Calculated properties

When a lone Cu ad-atom on Ta(100) is calculated with DFT-PBEsol (remark: the same calculation in r2SCAN+rVV10 missed its lab check on metal adatoms), the adsorption energy from the free atom (negative if bound) is -3.992 eV. We ran binary-encounter-Bethe (BEB) theory on Hartree-Fock orbitals with an ωB97M-V threshold on gaseous SeO3 (name: selenium trioxide) (remark: not checked against measurements) and found that its total electron-impact ionization cross section at 15 eV is 0.282 Å², its total electron-impact ionization cross section at 20 eV is 1.33 Å², its total electron-impact ionization cross section at 30 eV is 3.45 Å², its total electron-impact ionization cross section at 50 eV is 5.60 Å², its total electron-impact ionization cross section at 70 eV is 6.40 Å² and its total electron-impact ionization cross section at 100 eV is 6.65 Å². We ran hybrid DFT (HSE06) on O-deficient site (V_O) with added Cl close to the a-HfO₂/a-In₂O₃ interface (a-In₂O₃ side of interface 1, d = 0.6 Å) (remark: one site in one model; a lower structure may be missing; not checked against measurements) and found that its passivation reaction energy (negative if exothermic) exchanging atoms with Cl2 molecules (Fermi level at mid-gap of amorphous In2O3) is -0.12 eV and its passivation reaction energy (negative if exothermic) from HCl, releasing 1/2 H2 (Fermi level at mid-gap of amorphous In2O3) is 0.86 eV. When the reaction BuSH → SBu* + H* (by S-H scission, opening one of the surface's Si-O bonds; BuSH = butanethiol) on dried amorphous SiO₂ surface exposing strained Si sites (free OH density 1.4 nm⁻²) (surface cell area 1.45 nm²) is calculated with r²SCAN+rVV10 (remark: one patch of a glass that a learned potential made; the slab has a lower form), the Bader charge of the reacting O atom at the transition state is -1.54 e, the Bader charge of the reacting Si atom at the transition state is 3.24 e, the Bader charge of the reacting S atom at the transition state is -0.52 e and the Bader charge of the reacting H atom at the transition state is 0.35 e. We ran r²SCAN-D4/SMD//B3LYP-D4 with no outer waters on the aqueous conversion of [Ce(C6H5O2)(H2O)7]²⁺ (capped square antiprismatic, doublet, ligand bound by 1 phenolic O and 1 phenolic OH, protonated at coordinated phenolic O) to [Ce(C6H5O2)(H2O)8]²⁺ (tricapped trigonal prismatic, doublet, ligand bound by 1 phenolic O, protonated at phenolic O) (balanced by liquid water; ligand, in any protonation state: catecholate) (remark: not checked against measurements; Ce's f orbital was held fixed, which can move it by several kJ/mol) and found that its standard Gibbs energy change at 25 °C is 10.0 kJ/mol. We ran rev-vdW-DF2 on ring-closed CH₂CH₂CH₂CH₂CH adsorbed on the silicon-terminated (110) face of Mo₃Si and found that its net Bader charge on the adsorbate is -0.60 e, its work function change on adsorption (one adsorbate per 1.35 nm²) is -0.38 eV and its highest harmonic wavenumber of the adsorbate is 2993 cm-1. When B20 RhSi (P2₁3) (single-crystalline, specularity parameter p = 0, average over crystal orientations) is calculated with r²SCAN + SOC + a Boltzmann size-effect model (remark: not checked against measurements; its bulk resistivity comes from a calculation that missed its lab check; leaves out conduction by topological surface states), the thin-film resistivity at 295 K (5 nm thick) is 145 μΩ cm, the thin-film resistivity at 295 K (10 nm thick) is 107 μΩ cm, the thin-film resistivity at 295 K (20 nm thick) is 86.5 μΩ cm and the thin-film resistivity at 295 K (50 nm thick) is 73.1 μΩ cm. When the reaction NH3* → NH2* + H* on Ni/Si-terminated NiSi(111) is calculated with rev-vdW-DF2, the N-H distance in the transition state (breaking bond) is 1.49 Å, the magnitude of the transition state's imaginary frequency (rigid slab) is 1210 cm-1, the net Bader charge on the adsorbate in the transition state is -0.58 e and the zero-point correction to the forward barrier is -0.20 eV. When the TiN/o-Hf₀.₅Zr₀.₅O₂/TiN stack in short circuit ((001)-oriented Pca2_1 film, Ti-terminated (111) electrodes) (8 cation planes thick, ordered alloy, rock-salt TiN strained to fit the film, abrupt single-domain model, polarization counted from cubic fluorite, with 1/6 O removed for each outermost cation at its top interface, polarized toward the top interface, at the interface that the polarization points away from) is calculated with r²SCAN+rVV10 (remark: not checked against measurements), the distance from the film's outermost cations to the electrode's first plane is 2.77 Å, the buckling of the electrode's first plane is 0.17 Å, the Bader charge of the nearer half of the electrode is 6.06 e/nm², the mean Bader charge of the film's outermost O is -1.40 e and the greatest height of the film's O beyond its outermost cations is 1.66 Å. When interstitial H near the a-Al₂O₃/a-InGaZn₄O₇ interface (z = 4.5 Å into a-Al₂O₃ (z = 0 at interface 1), nearest bonded atoms 1 O at q = +1 and 2 Al at q = -1) is calculated with TASK (remark: one site in one model; one charge is only metastable; the same calculation in HSE06 missed its lab check), the transition level above valence band of amorphous InGaZn4O7 (+1/0) is 4.94 eV and the transition level above valence band of amorphous InGaZn4O7 (+1/-1) is 2.89 eV. When Ag on Co's site next to a vacancy of Co in hcp Co (P63/mmc) (in the lowest form on its migration path) is calculated with RPBE (remark: a rival form or path lies close; this method missed its lab check), the relaxation volume is 3.8 Å³. When a neutral Cd atom interacting with a neutral Hg atom in vacuum (lowest electronic state found, unrestricted calculation) is calculated with scalar-relativistic CCSD(T) (remark: unlike r2SCAN's), the net number of unpaired spins (1.5 Å apart) is 0.00.